DFT results

We ran DFT (PBEsol) on Sr4Zr2SnPbO12 (P4/m) (remark: doubtful: it includes the strain energy of another functional's geometry) and found that its formation energy is -2.74 eV/atom.

We ran MACE-MPA-0 (machine-learned potential) on ZnHg4S5 (R3m) and found that its elastic constant C44 is 14.51 GPa.

We ran DFT (PBE) on a (100)-oriented surface of low cristobalite (SiO2) (7.6 Å film) and found that its ionization energy is 8.00 eV. Experimentally, SiO2 (amorphous) has an ionisation energy of 9.4 eV.

When the (11-20) surface of Cd5SSe2Te2 (R3m) (8.9 Å film) is calculated with PW91, the electron affinity is 4.16 eV.

We ran DFT (PBEsol) on ZnMgSi2As4 (I-4) and found that its hole mass (harmonic mean over directions) is 0.179 m_e, its shear modulus (Hill average) is 33.97 GPa, its Young's modulus (Hill average) is 87.46 GPa, its highest zone-centre vibration of the computed cell is 386.6 cm⁻¹, its energy of mixing from ZnSiAs2 and MgSiAs2 in the I-42d structure is 14.17 meV/atom and its Poisson's ratio (Hill average) is 0.287.

We ran HSE06@PBE on a nanosheet of Bi2Sb2SeTe5 (C2/m) (1 layer) and found that its theoretical smallest direct gap is 1.364 eV.

When a (11-20) film of WN (about 7 Å thick, with Cr for the outermost W) is calculated with DFT (PBE), the density of states within about 0.2 eV of the Fermi level is 0.386 states/eV per atom, the spin polarisation near the Fermi level is 58.96 % and the largest spin moment on one atom is 2.281 μB.

We ran DFT (PBE) on the (001) surface of SrCuO2 (Cmcm) (4.0 Å film) and found that its surface energy is 0.75 J/m2.

When NbTaC2 (R-3m) is calculated with revPBE, the theoretical band gap is 0.00 eV.

We ran EAM (force field) on Ag2W3 (Fmmm) (remark: without LO-TO splitting) and found that its highest zone-center phonon frequency is 223 cm-1.

When Ag2Se (P212121) is calculated with r2SCAN meta-GGA, the theoretical band gap is 0.00 eV. When Ag2Se (P212121) is measured, the band gap is 0.07 eV (approximate).

We ran DFT (PBEsol) on Al10MoW (P312) and found that its density of states within about 0.4 eV of the Fermi level is 0.190 states/eV per atom.

When AlGaIn2O6 (P-6m2) is calculated with DFT-LDA, the lattice constant a is 3.254 Å and the lattice constant c is 11.84 Å.

We ran DFT (PBE) on orthorhombic ZnSiN2(010) (9.5 Å film) and found that its electron affinity is 3.65 eV.

We ran WC on a sheet of ZrTe2 (P-3m1) (4 layers) and found that its density of states within about 0.2 eV of the Fermi level is 0.334 states/eV per atom.

When CsFe2SiAs (I4mm) is calculated with DFT (PBE), the theoretical band gap is 0.00 eV.